{"compound": "Ba10Ir3O18(O2)", "space_group": "C2", "method": "GGA-PBEsol", "net spin moment [μ_B/atom]": 0.00}